Calculated properties

## the gas-phase ligand exchange MoH2(EtCp)2 + Zn(C2H5)2 → MoH(C2H5)(EtCp)2 + ZnH(C2H5)
ωB97X-D3(BJ) results
Mo-H distance (reacting bond in the first reactant): 1.67 Å
Mo-H Mayer bond order (reacting bond in the first reactant): 0.84
Hirshfeld charge on the Mo in the first reactant: 0.35 e
Zn-C distance (reacting bond in the second reactant): 1.96 Å
Zn-C Mayer bond order (reacting bond in the second reactant): 0.97
Hirshfeld charge on the Zn in the second reactant: 0.48 e

## Cu [No. 225], random distribution of Zn on the Cu sublattice, 12.0 per 100 lattice sites
r2SCAN on PBEsol geometries results
density of states at the Fermi level: 0.27 states/(eV atom)

## reaction HI* → H* + I* on Ru(0001) precovered with 2.5 acac per nm², 1.59 nm² cell, acac: acetylacetonate
harmonic transition-state theory on r2SCAN+rVV10//rev-vdW-DF2 results
remark: the same calculation in rev-vdW-DF2 missed its lab check on clean surfaces' barriers; an adsorbed state may be short-lived; only a state on top of the layer, and a chemisorbed one may have been missed; the layer rearranges into a higher form than its reference, and a lower one may exist; a lower path, on which other bonds change too, may exist; the saddle is mainly another motion than the bond's breaking
log10 of the forward rate constant in s⁻¹ (200 °C): 9.1
log10 of the forward rate constant in s⁻¹ (300 °C): 9.7
log10 of the forward rate constant in s⁻¹ (400 °C): 10.1

## fluorinated anatase TiO2(101), with 5.2 terminal F and 5.2 bridging F per nm², after adsorbing 1.7 HF per nm², removal of one surface atom as H2O(g), 1.16 nm² cell
RPBE//r2SCAN+rVV10 results
remark: not checked against measurements; a rebuilt layer, which a real surface needn't reach; an upper bound
removal energy (at the easiest site found, with any ligands taken from the surface): 0.50 eV

## cuprite Cu2O, Na–Zn complex (Na_Cu–Zn_Cu), charge -1, atom: O with 3 Cu at 1.84 to 1.91 Å, 1 Zn at 2.05 Å and 1 Na at 2.48 Å, 2.1 Å from the defect
PBEsol ΔSCF on r2SCAN geometries results
remark: such values missed their lab check; less sure, as charge may have moved towards the hole
core-level O 1s binding-energy shift (relative to the perfect crystal): -0.99 eV

## reaction Ti(N(CH3)2)2(Cp)* → Ti(N(CH3)2)2* + (Cp)* on Si/Ti-terminated C54-TiSi2(131) (axes a < b < c)
harmonic transition-state theory on RPBE//rev-vdW-DF2 results
log10 of the forward rate constant in s⁻¹ (200 °C): -7.5
log10 of the forward rate constant in s⁻¹ (300 °C): -3.8
log10 of the forward rate constant in s⁻¹ (400 °C): -1.2
log10 of the backward rate constant in s⁻¹ (300 °C, per site at unit coverages): -13.7

## cubic In2O3, Ag incorporated on the In sublattice (Ag_In), charge -1, spin 1/2, on the In site with 6 O at a mean 2.19 Å, about C2 symmetry, nucleus: In with 6 O at 2.14 to 2.24 Å, 3.77 Å from the atom with the most spin, mean of 2 alike
r2SCAN on HSE06 geometries results
net spin on the atom (in its Voronoi cell): 0.001 electrons

## α-cristobalite SiO2(101) with 2.4 OSiMe3 and 2.4 OH per nm², Cl atom (in Cl2OS; bonded to S; Cl-S 2.06 Å) of reacted SOCl2 (turned into CH3Cl2OS (with CH3 from the slab, on Si)), coverage 0.61 per nm²
r2SCAN ΔSCF on r2SCAN+rVV10 geometries results
remark: not checked against measurements; one of several forms of this termination; other products may be lower
initial-state part of the Cl 2p3/2 shift (relative to Cl bonded to S in gaseous SOCl2): -0.47 eV

## monoclinic ZrO2 [P21/c], F on O's site next to a vacancy of O, in the lowest form on its migration path
DD-r2SCAN results
remark: a rival form or path lies close; not checked against measurements
lowest principal value of the elastic dipole (positive if it expands the crystal) (charge +1, Fermi level at the valence band top): -4.0 eV
middle principal value of the elastic dipole (positive if it expands the crystal) (charge +1, Fermi level at the valence band top): -1.0 eV
highest principal value of the elastic dipole (positive if it expands the crystal) (charge +1, Fermi level at the valence band top): 1.6 eV

## reaction Si3H8* → SiH3SiH2SiH2* + H* on Si-terminated IrSi(011) (axes b < a < c) precovered with 5.1 F per nm², 1.57 nm² cell
r2SCAN+rVV10//rev-vdW-DF2 results
remark: the same calculation in rev-vdW-DF2 missed its lab check on clean surfaces' barriers; the clean surface's value is doubtful
energy of the transition state less that on the clean surface, both relative to the gas: -0.13 eV

## Zr-doped InGaZnO4 (R3m, 4% of In sites, 4.9×10²⁰ cm⁻³), crystal with Ga and Zn in separate layers, periodic array of neutral dopants, at the undoped r2SCAN lattice, no spin-orbit coupling
r2SCAN results
remark: not checked against measurements
Fermi level above the conduction band edge (undoped host with as many electrons in jellium): 0.789 eV

## second transition state in the aqueous cleavage of the Sn-O bond of Sn(OH)3-OSn(OH)2CH3 (a cluster model of a tin-oxo resist) by HF, 3 further explicit waters, etchant at 1 mol/L, a path on which the metal first binds the new group; at this point: Sn-O breaks
ωB97M-V/SMD//B3LYP-D4 results
Sn-O Wiberg bond order (bond to the leaving group): 0.04
intrinsic atomic orbital charge on the central Sn: 2.01 e
intrinsic atomic orbital charge on the leaving O: -0.93 e